Relaxed structures from a DFT study of a Ga vacancy near the interface of pseudomorphic Al0.5Ga0.5N on GaN(0001)

They can include metastable forms and reference structures, such as a clean host or a free molecule. Learned potentials proposed many of the starting structures, and made any amorphous part.

A periodic cell (Al80Ga239N320, charge -3), relaxed in HSE06:
639
Lattice="12.7344 11.0283 0 -12.7344 11.0283 0 0 0 25.6158" pbc="T T T"
N 1.397 4.703 0.609
N -9.555 12.641 0.609
N -0.011 1.832 0.73
N -4.792 4.589 0.687
N -1.633 4.588 0.741
N 4.939 4.69 0.678
N -6.36 7.337 0.688
N -3.18 7.352 0.735
N -0.016 7.395 0.694
N 3.184 7.368 0.728
N 6.378 7.395 0.692
N -11.172 10.075 0.741
N -7.931 10.072 0.694
N -4.764 10.105 0.734
N -1.596 10.122 0.688
N 1.595 10.123 0.733
N 4.77 10.12 0.688
N 7.961 10.124 0.733
N 11.129 10.103 0.689
N -6.354 12.859 0.729
N -3.18 12.863 0.688
N 0.004 12.871 0.733
N 3.181 12.872 0.688
N 6.365 12.871 0.734
N 9.541 12.863 0.688
N -4.735 15.615 0.693
N -1.578 15.62 0.733
N 1.592 15.624 0.687
N 4.773 15.627 0.733
N -3.186 18.381 0.735
N -0.013 18.365 0.688
N 3.185 18.38 0.734
Ga -3.195 3.672 1.342
Ga 0.05 3.692 1.341
Ga -4.772 6.425 1.338
Ga -1.564 6.425 1.342
Ga 1.597 6.383 1.327
Ga 4.769 6.395 1.341
Ga -9.546 9.218 1.341
Ga -6.366 9.181 1.341
Ga -0.007 9.194 1.341
Ga 6.362 9.194 1.341
Ga -1.601 11.949 1.34
Ga 4.768 11.945 1.34
Ga 11.147 11.949 1.337
Ga -11.104 11.981 1.341
Ga -8 11.976 1.327
Ga -6.404 14.718 1.341
Ga -3.186 14.701 1.341
Ga 3.178 14.706 1.34
Ga -4.804 17.447 1.329
Ga 1.585 17.466 1.337
Ga -0.014 20.208 1.341
Ga -3.173 9.191 1.351
Ga 3.187 9.181 1.351
Ga 9.549 9.192 1.351
Ga -4.782 11.954 1.351
Ga 1.597 11.951 1.353
Ga 7.966 11.955 1.354
Ga 0.009 14.709 1.353
Ga 6.367 14.71 1.353
Ga -1.597 17.459 1.352
Ga 4.781 17.472 1.351
N -3.196 3.673 3.308
N -0.013 3.674 3.315
N -4.776 6.429 3.304
N -1.591 6.436 3.31
N 1.585 6.447 3.306
N 4.781 6.45 3.314
N -9.55 9.189 3.309
N -6.362 9.181 3.308
N -3.179 9.191 3.312
N -0.004 9.201 3.308
N 3.184 9.198 3.313
N 6.366 9.201 3.308
N 9.549 9.191 3.312
N -11.151 11.937 3.314
N -7.952 11.935 3.306
N -4.77 11.945 3.313
N -1.592 11.95 3.305
N 11.135 11.943 3.305
N 1.594 11.953 3.312
N 4.771 11.951 3.304
N 7.958 11.952 3.313
N -6.351 14.702 3.314
N -3.177 14.702 3.308
N 0.005 14.706 3.312
N 3.181 14.705 3.304
N 6.364 14.707 3.312
N -4.778 17.462 3.302
N -1.593 17.459 3.312
N 1.589 17.46 3.303
N 4.777 17.462 3.311
N -0.011 20.209 3.308
N 3.182 3.675 3.564
Ga 0.01 1.844 3.924
Ga -4.774 4.594 3.938
Ga -1.585 4.59 3.924
Ga 1.617 4.582 3.898
Ga 4.75 4.581 3.891
Ga -3.178 7.349 3.928
Ga 0.009 7.349 3.928
Ga 3.182 7.338 3.924
Ga 6.359 7.35 3.928
Ga -6.363 7.353 3.936
Ga -11.146 10.117 3.923
Ga -7.958 10.118 3.927
Ga -4.777 10.11 3.931
Ga -1.591 10.112 3.937
Ga 1.592 10.107 3.932
Ga 4.774 10.108 3.936
Ga 7.956 10.111 3.934
Ga 11.142 10.112 3.935
Ga -9.551 12.894 3.898
Ga -6.381 12.872 3.924
Ga -3.188 12.868 3.936
Ga -0.002 12.866 3.934
Ga 3.184 12.868 3.938
Ga 6.365 12.866 3.934
Ga 9.555 12.868 3.936
Ga -4.783 15.62 3.928
Ga -1.595 15.621 3.935
Ga 1.592 15.627 3.937
Ga 4.773 15.626 3.934
Ga -3.192 18.377 3.928
Ga -0.004 18.381 3.937
Ga 3.182 18.388 3.928
N -0.005 1.836 5.901
N -4.781 4.595 5.902
N -1.605 4.597 5.898
N 1.556 4.616 5.923
N 4.81 4.616 5.92
N -6.367 7.347 5.901
N -3.187 7.353 5.897
N -0.007 7.363 5.899
N 3.182 7.358 5.901
N 6.373 7.364 5.9
N -11.149 10.097 5.897
N -7.955 10.098 5.899
N -4.775 10.107 5.899
N -1.594 10.114 5.902
N 1.591 10.114 5.9
N 4.774 10.114 5.901
N 7.959 10.114 5.9
N 11.14 10.108 5.901
N -9.552 12.825 5.923
N -6.365 12.864 5.901
N -3.182 12.866 5.902
N 0 12.868 5.899
N 3.183 12.869 5.901
N 6.364 12.868 5.899
N 9.548 12.866 5.902
N -4.764 15.625 5.9
N -1.588 15.622 5.9
N 1.592 15.623 5.9
N 4.772 15.623 5.899
N -3.183 18.381 5.897
N -0.002 18.375 5.901
N 3.182 18.376 5.896
Ga 3.183 3.676 6.417
Ga -3.184 3.677 6.523
Ga -0.002 3.68 6.52
Ga -4.774 6.433 6.524
Ga -1.59 6.432 6.519
Ga 1.587 6.433 6.52
Ga 4.778 6.432 6.52
Ga -9.552 9.193 6.518
Ga -6.368 9.189 6.522
Ga -3.185 9.19 6.523
Ga -0.002 9.191 6.523
Ga 3.182 9.186 6.522
Ga 6.367 9.192 6.523
Ga 9.549 9.19 6.523
Ga -11.141 11.944 6.519
Ga -7.963 11.944 6.52
Ga -4.781 11.949 6.521
Ga -1.594 11.949 6.526
Ga 1.59 11.947 6.526
Ga 4.774 11.947 6.526
Ga 7.959 11.949 6.526
Ga 11.146 11.949 6.522
Ga -6.368 14.708 6.52
Ga -3.184 14.706 6.523
Ga 0 14.705 6.527
Ga 3.183 14.706 6.527
Ga 6.365 14.705 6.527
Ga -4.779 17.461 6.519
Ga -1.595 17.461 6.524
Ga 1.591 17.463 6.525
Ga 4.774 17.463 6.524
Ga -0.001 20.217 6.522
N -3.188 3.676 8.489
N -0.01 3.673 8.495
N 3.183 3.676 8.451
N -4.777 6.432 8.489
N -1.595 6.434 8.489
N 1.59 6.443 8.492
N 4.775 6.442 8.495
N -9.552 9.187 8.489
N -6.366 9.187 8.488
N -3.184 9.19 8.49
N -0.002 9.194 8.489
N 3.182 9.196 8.491
N 6.367 9.194 8.489
N 9.548 9.19 8.49
N -11.151 11.941 8.495
N -7.953 11.941 8.492
N -4.773 11.945 8.49
N -1.591 11.949 8.489
N 7.956 11.949 8.492
N 11.137 11.945 8.488
N 1.591 11.95 8.492
N 4.774 11.95 8.489
N -6.36 14.701 8.495
N -3.181 14.704 8.489
N 0 14.705 8.492
N 3.182 14.705 8.489
N 6.364 14.705 8.492
N -4.775 17.463 8.487
N -1.593 17.46 8.491
N 1.591 17.46 8.488
N 4.774 17.46 8.491
N -0.003 20.215 8.488
Ga -0.003 1.837 9.113
Ga -4.775 4.596 9.115
Ga -1.593 4.594 9.115
Ga 1.6 4.591 9.085
Ga 4.764 4.59 9.088
Ga -6.367 7.353 9.114
Ga -3.184 7.351 9.116
Ga 0.001 7.353 9.112
Ga 3.181 7.353 9.114
Ga 6.366 7.353 9.112
Ga -11.145 10.109 9.114
Ga -7.959 10.11 9.112
Ga -4.778 10.108 9.115
Ga -1.592 10.11 9.114
Ga 1.589 10.109 9.116
Ga 4.775 10.11 9.114
Ga 7.956 10.109 9.117
Ga 11.142 10.11 9.113
Ga -9.551 12.877 9.085
Ga -6.369 12.865 9.113
Ga -3.185 12.867 9.114
Ga -0.002 12.866 9.119
Ga 3.183 12.867 9.117
Ga 6.365 12.866 9.119
Ga 9.551 12.867 9.114
Ga -4.777 15.624 9.112
Ga -1.595 15.623 9.118
Ga 1.592 15.625 9.117
Ga 4.773 15.624 9.119
Ga -3.188 18.379 9.116
Ga -0.001 18.381 9.114
Ga 3.181 18.381 9.116
N -0.006 1.835 11.081
N -4.776 4.596 11.077
N -1.599 4.595 11.081
N 1.593 4.596 11.062
N 4.771 4.594 11.068
N -6.367 7.352 11.076
N -3.189 7.351 11.081
N -0.002 7.356 11.075
N 3.18 7.354 11.081
N 6.37 7.356 11.075
N -11.147 10.104 11.081
N -7.958 10.107 11.075
N -4.779 10.107 11.081
N -1.591 10.112 11.076
N 1.588 10.11 11.082
N 4.776 10.113 11.076
N 7.955 10.109 11.082
N 11.143 10.109 11.075
N -9.55 12.867 11.062
N -6.369 12.863 11.081
N -3.182 12.868 11.076
N -0.003 12.866 11.083
N 3.184 12.869 11.078
N 6.363 12.866 11.083
N 9.55 12.868 11.076
N -4.772 15.626 11.076
N -1.594 15.622 11.082
N 1.593 15.624 11.078
N 4.771 15.622 11.083
N -3.186 18.379 11.081
N 0.001 18.38 11.076
N 3.18 18.377 11.082
Ga -3.187 3.675 11.714
Ga 0.003 3.678 11.693
Ga 3.18 3.675 11.698
Ga -4.779 6.432 11.715
Ga -1.592 6.434 11.702
Ga 1.588 6.429 11.704
Ga 4.775 6.431 11.693
Ga -9.55 9.191 11.702
Ga -6.371 9.189 11.713
Ga -3.183 9.191 11.703
Ga -0.004 9.189 11.714
Ga 3.184 9.191 11.703
Ga 6.363 9.189 11.714
Ga 9.551 9.191 11.703
Ga -11.14 11.95 11.693
Ga -7.965 11.947 11.704
Ga -4.776 11.948 11.702
Ga -1.596 11.946 11.715
Ga 1.592 11.948 11.706
Ga 4.772 11.946 11.716
Ga 7.96 11.949 11.704
Ga 11.139 11.946 11.713
Ga -6.37 14.707 11.693
Ga -3.188 14.703 11.714
Ga 0 14.706 11.706
Ga 3.18 14.703 11.718
Ga 6.368 14.706 11.706
Ga -4.779 17.46 11.713
Ga -1.592 17.463 11.704
Ga 1.588 17.46 11.716
Ga 4.776 17.463 11.705
Ga -0.004 20.217 11.713
N -3.217 3.659 13.683
N 0.029 3.694 13.652
N 3.152 3.659 13.672
N -4.807 6.416 13.684
N 1.56 6.416 13.676
N -1.563 6.452 13.658
N 4.806 6.452 13.652
N -9.521 9.206 13.659
N -6.398 9.172 13.683
N -3.154 9.208 13.659
N -0.031 9.174 13.683
N 3.213 9.21 13.659
N 6.336 9.174 13.683
N 9.58 9.208 13.659
N -7.99 11.929 13.676
N -1.622 11.93 13.684
N 4.744 11.931 13.685
N 11.109 11.929 13.682
N -11.113 11.964 13.652
N -4.744 11.964 13.658
N 1.622 11.967 13.662
N 7.987 11.965 13.661
N -6.337 14.723 13.652
N -3.214 14.687 13.683
N 0.03 14.723 13.662
N 3.152 14.688 13.687
N 6.396 14.723 13.662
N -4.806 17.445 13.682
N 1.56 17.444 13.685
N -1.562 17.479 13.661
N 4.805 17.479 13.661
N -0.032 20.2 13.683
Ga 0.002 1.84 14.27
Al -4.777 4.595 14.266
Ga -1.589 4.596 14.273
Al 1.59 4.594 14.254
Ga 4.776 4.596 14.268
Al -6.369 7.352 14.265
Ga -3.182 7.354 14.277
Al -0.002 7.351 14.26
Ga 3.185 7.353 14.27
Al 6.364 7.351 14.26
Ga -11.141 10.112 14.273
Al -7.961 10.109 14.26
Ga -4.774 10.111 14.277
Al -1.594 10.109 14.265
Ga 1.593 10.111 14.277
Al 4.773 10.109 14.264
Ga 7.96 10.111 14.278
Al 11.14 10.109 14.263
Al -9.553 12.866 14.254
Ga -6.367 12.868 14.27
Al -3.186 12.866 14.264
Ga 0.001 12.868 14.28
Al 3.181 12.866 14.267
Ga 6.369 12.868 14.28
Al 9.548 12.866 14.264
Al -4.779 15.623 14.26
Ga -1.591 15.625 14.279
Al 1.589 15.623 14.268
Ga 4.777 15.625 14.281
Ga -3.183 18.382 14.278
Al -0.003 18.38 14.265
Ga 3.185 18.382 14.279
N 1.558 4.577 16.148
N -9.584 12.847 16.148
N 0.027 1.854 16.227
N -4.81 4.577 16.16
N -1.565 4.612 16.229
N 4.804 4.612 16.223
N -6.401 7.333 16.16
N -0.034 7.335 16.154
N 6.335 7.335 16.154
N -3.157 7.37 16.234
N 3.212 7.37 16.227
N -11.115 10.125 16.23
N -7.992 10.089 16.154
N -4.747 10.125 16.233
N -1.625 10.091 16.159
N 1.619 10.128 16.234
N 4.742 10.092 16.158
N 7.987 10.127 16.235
N 11.108 10.09 16.157
N -3.216 12.848 16.158
N 3.15 12.849 16.162
N 9.516 12.848 16.158
N -6.338 12.883 16.227
N 0.028 12.884 16.237
N 6.395 12.884 16.237
N -4.808 15.605 16.154
N -1.563 15.641 16.236
N 1.559 15.605 16.163
N 4.803 15.64 16.238
N -3.155 18.398 16.234
N -0.033 18.361 16.16
N 3.211 18.396 16.235
Ga -3.193 3.671 16.806
Al 0.005 3.68 16.794
Ga 3.174 3.671 16.797
Ga -4.785 6.429 16.808
Al -1.587 6.437 16.798
Ga 1.582 6.427 16.799
Al 4.78 6.436 16.794
Al -9.546 9.194 16.799
Ga -6.378 9.186 16.806
Al -3.179 9.194 16.802
Ga -0.01 9.184 16.805
Al 3.188 9.193 16.799
Ga 6.357 9.184 16.806
Al 9.555 9.193 16.802
Ga -7.97 11.943 16.8
Ga -1.603 11.942 16.808
Ga 4.765 11.942 16.809
Ga 11.133 11.942 16.803
Al -11.138 11.951 16.794
Al -4.771 11.951 16.798
Al 1.596 11.95 16.804
Al 7.964 11.951 16.803
Al -6.364 14.708 16.794
Ga -3.195 14.699 16.806
Al 0.004 14.708 16.805
Ga 3.173 14.7 16.81
Al 6.372 14.708 16.805
Ga -4.786 17.456 16.804
Al -1.588 17.465 16.804
Ga 1.581 17.458 16.809
Al 4.78 17.466 16.804
Ga -0.01 20.214 16.806
N 0.032 3.696 18.681
N 3.151 3.658 18.746
N -1.559 6.454 18.687
N 4.81 6.454 18.682
N -9.517 9.209 18.688
N -3.149 9.21 18.693
N 3.217 9.213 18.688
N 9.583 9.21 18.693
N -11.109 11.966 18.681
N -4.74 11.966 18.687
N 1.625 11.968 18.695
N 7.992 11.967 18.694
N -6.333 14.725 18.682
N 0.033 14.725 18.696
N 6.4 14.725 18.696
N -1.559 17.482 18.695
N 4.809 17.482 18.696
N -3.217 3.658 18.76
N -4.807 6.415 18.764
N 1.559 6.416 18.751
N -6.399 9.172 18.76
N -0.032 9.173 18.759
N 6.334 9.173 18.76
N -7.991 11.928 18.751
N -1.624 11.929 18.763
N 4.743 11.93 18.764
N 11.108 11.928 18.756
N -3.216 14.686 18.76
N 3.151 14.687 18.766
N -4.808 17.444 18.757
N 1.559 17.444 18.765
N -0.034 20.2 18.76
Ga 0.008 1.843 19.33
Al -4.78 4.592 19.339
Ga -1.582 4.601 19.335
Al 1.587 4.591 19.329
Ga 4.781 4.599 19.334
Al -0.006 7.348 19.334
Al 6.359 7.347 19.334
Al -6.373 7.351 19.34
Ga -3.173 7.357 19.341
Ga 3.192 7.356 19.332
Ga -11.134 10.116 19.336
Al -7.966 10.108 19.334
Ga -4.768 10.116 19.34
Al -1.598 10.105 19.339
Ga 1.6 10.112 19.339
Al 4.768 10.105 19.337
Ga 7.966 10.113 19.341
Al 11.136 10.107 19.338
Al -9.557 12.865 19.329
Ga -6.36 12.873 19.332
Al -3.192 12.863 19.337
Ga 0.007 12.871 19.341
Al 3.177 12.863 19.339
Ga 6.376 12.871 19.341
Al 9.545 12.863 19.337
Al -4.785 15.62 19.334
Ga -1.587 15.629 19.341
Al 1.584 15.622 19.34
Ga 4.784 15.63 19.342
Ga -3.179 18.385 19.341
Al -0.008 18.379 19.34
Ga 3.191 18.39 19.342
N -4.811 4.575 21.227
N 1.555 4.575 21.206
N -6.402 7.332 21.227
N -0.038 7.333 21.216
N 6.332 7.333 21.218
N -7.995 10.086 21.217
N -1.627 10.089 21.226
N 4.74 10.091 21.224
N 11.105 10.088 21.224
N -9.587 12.845 21.207
N -3.218 12.846 21.224
N 3.148 12.848 21.228
N 9.514 12.847 21.224
N -4.811 15.605 21.218
N 1.556 15.605 21.229
N -0.037 18.361 21.227
N 0.026 1.853 21.275
N -1.564 4.614 21.285
N 4.806 4.613 21.277
N -3.152 7.369 21.296
N 3.215 7.374 21.277
N -11.113 10.124 21.286
N -4.744 10.126 21.294
N 1.622 10.128 21.294
N 7.988 10.127 21.296
N -6.333 12.883 21.277
N 0.03 12.885 21.297
N 6.397 12.885 21.297
N -1.563 15.641 21.296
N 4.805 15.643 21.298
N -3.156 18.398 21.296
N 3.213 18.4 21.298
Ga -3.188 3.671 21.876
Al 0.009 3.678 21.865
Ga 3.172 3.67 21.886
Ga -4.784 6.429 21.874
Al -1.58 6.433 21.877
Ga 1.586 6.424 21.868
Al 4.777 6.432 21.872
Al -9.546 9.202 21.877
Ga -6.382 9.19 21.876
Al -3.178 9.193 21.875
Ga -0.01 9.178 21.875
Al 3.189 9.188 21.873
Ga 6.354 9.178 21.875
Al 9.555 9.193 21.874
Ga -7.971 11.948 21.868
Ga -1.605 11.941 21.873
Al 1.596 11.949 21.873
Ga 4.765 11.939 21.873
Ga 11.137 11.944 21.874
Al -11.137 11.955 21.865
Al -4.775 11.953 21.873
Al 7.966 11.951 21.873
Al -6.368 14.707 21.872
Ga -3.202 14.7 21.875
Al 0.003 14.709 21.874
Ga 3.172 14.7 21.872
Al 6.374 14.709 21.873
Ga -4.794 17.452 21.877
Al -1.59 17.466 21.875
Ga 1.58 17.46 21.874
Al 4.781 17.469 21.875
Ga -0.009 20.218 21.877
N 0.025 3.683 23.734
N 4.804 6.465 23.741
N -11.125 11.965 23.734
N -6.325 14.714 23.741
N -3.219 3.656 23.825
N 3.144 3.653 23.806
N -4.807 6.413 23.827
N -1.551 6.45 23.765
N 1.564 6.428 23.795
N -9.517 9.217 23.765
N -6.4 9.17 23.825
N -3.145 9.208 23.765
N -0.033 9.172 23.825
N 3.218 9.219 23.76
N 6.331 9.173 23.824
N 9.581 9.208 23.765
N -7.977 11.926 23.795
N -1.624 11.929 23.826
N 4.741 11.932 23.826
N 11.102 11.924 23.823
N -4.734 11.963 23.761
N 1.627 11.971 23.764
N 7.991 11.969 23.764
N -3.217 14.684 23.824
N 0.036 14.727 23.764
N 3.149 14.688 23.827
N 6.4 14.727 23.764
N -4.816 17.439 23.827
N 1.557 17.445 23.828
N -1.561 17.481 23.765
N 4.81 17.485 23.766
N -0.037 20.198 23.826
Ga 0.016 1.847 24.402
Al -4.774 4.592 24.407
Ga -1.562 4.589 24.418
Al 1.59 4.588 24.446
Al 0.013 7.337 24.422
Ga 3.19 7.342 24.399
Al 6.344 7.338 24.42
Al -6.368 7.354 24.408
Ga -3.167 7.35 24.402
Ga -11.136 10.139 24.418
Al -7.966 10.128 24.422
Ga -4.771 10.115 24.4
Al -1.593 10.105 24.408
Ga 1.599 10.107 24.399
Al 4.768 10.104 24.407
Ga 7.959 10.11 24.4
Al 11.137 10.108 24.408
Al -9.558 12.868 24.446
Ga -6.373 12.877 24.4
Al -3.192 12.864 24.408
Ga 0.004 12.87 24.398
Al 3.179 12.865 24.405
Ga 6.373 12.87 24.398
Al 9.55 12.865 24.407
Al -4.801 15.612 24.42
Ga -1.594 15.626 24.4
Al 1.586 15.626 24.406
Ga 4.781 15.632 24.398
Ga -3.19 18.379 24.402
Al -0.009 18.383 24.408
Ga 3.188 18.398 24.402
Ga 4.759 4.586 24.46
